Computed values

r²SCAN gives orthorhombic SnAuNi2 (space group Pmmn, no. 59) an electron occupation of the 3d subshell per nickel atom of 9.0, a normalized first moment of the occupied Ni 3d projected density of states about E_F of -1.59 eV, an electron occupation of the 5d subshell per gold atom of 9.6, a normalized first moment of the occupied Au 5d projected density of states about E_F of -5.27 eV, an electron occupation of the 5s subshell per tin atom of 1.5 and a normalized first moment of the occupied Sn 5s projected density of states about E_F of -8.54 eV.
r²SCAN predicts that orthorhombic NpMgPb2O8 (space group Cmmm, no. 65) has an electron occupation of the 6s subshell per lead atom of 0.9, a centre of gravity of the occupied Pb 6s states with respect to the top of the valence band of -7.29 eV, an electron occupation of the 6p subshell per lead atom of 0.8, a centre of gravity of the occupied Pb 6p states with respect to the top of the valence band of -3.76 eV, an electron occupation of the 6d subshell per neptunium atom of 1.6 and a centre of gravity of the occupied Np 6d states with respect to the top of the valence band of -3.64 eV.
r²SCAN gives cubic FeTaAs (space group F-43m, no. 216) an electron occupation of the 5d subshell per tantalum atom of 4.0, a centre of gravity of the occupied Ta 5d states with respect to the top of the valence band of -2.49 eV, an electron occupation of the 3d subshell per iron atom of 7.1, a centre of gravity of the occupied Fe 3d states with respect to the top of the valence band of -1.50 eV, an electron occupation of the 4s subshell per arsenic atom of 1.5 and a centre of gravity of the occupied As 4s states with respect to the top of the valence band of -12.12 eV.
r²SCAN gives trigonal Rb3AcB2O6 (space group P-3m1, no. 164) an electron occupation of the 4p subshell per rubidium atom of 5.9, a centre of gravity of the occupied Rb 4p states with respect to the top of the valence band of -10.11 eV, an electron occupation of the 6d subshell per actinium atom of 1.2, a centre of gravity of the occupied Ac 6d states with respect to the top of the valence band of -3.15 eV, an electron occupation of the 5f subshell per actinium atom of 0.5 and a centre of gravity of the occupied Ac 5f states with respect to the top of the valence band of -2.38 eV.
r2SCAN+U predicts that Zn2MnSbO6 (space group P1) has an electron occupation of the 3d subshell per zinc atom of 9.9, a centre of gravity of the occupied Zn 3d states with respect to the top of the valence band of -4.69 eV, an electron occupation of the 3d subshell per manganese atom of 4.9, a centre of gravity of the occupied Mn 3d states with respect to the top of the valence band of -3.47 eV, an electron occupation of the 5s subshell per antimony atom of 0.7 and a centre of gravity of the occupied Sb 5s states with respect to the top of the valence band of -8.66 eV.
r2SCAN+U+rVV10 gives C14H18N2Ni2O14 (space group P-1) an electron occupation of the 2p subshell per nitrogen atom of 3.6, a centre of gravity of the occupied N 2p states with respect to the top of the valence band of -5.18 eV, an electron occupation of the 1s subshell per hydrogen atom of 0.5, a centre of gravity of the occupied H 1s states with respect to the top of the valence band of -6.75 eV, an electron occupation of the 3d subshell per nickel atom of 8.2 and a centre of gravity of the occupied Ni 3d states with respect to the top of the valence band of -2.34 eV.
r2SCAN+rVV10 gives cubic Zr3GeTe3 (space group I4132, no. 214) an electron occupation of the 4d subshell per zirconium atom of 3.0, a normalized first moment of the occupied Zr 4d projected density of states about E_F of -2.73 eV, an electron occupation of the 4s subshell per germanium atom of 1.3, a normalized first moment of the occupied Ge 4s projected density of states about E_F of -9.12 eV, an electron occupation of the 4p subshell per germanium atom of 3.1 and a normalized first moment of the occupied Ge 4p projected density of states about E_F of -2.85 eV.
r²SCAN predicts that monoclinic IrV2Ge (space group P21/m, no. 11) has an electron occupation of the 3d subshell per vanadium atom of 3.9, a normalized first moment of the occupied V 3d projected density of states about E_F of -2.17 eV, an electron occupation of the 5d subshell per iridium atom of 8.0, a normalized first moment of the occupied Ir 5d projected density of states about E_F of -3.73 eV, an electron occupation of the 4s subshell per germanium atom of 1.4 and a normalized first moment of the occupied Ge 4s projected density of states about E_F of -10.21 eV.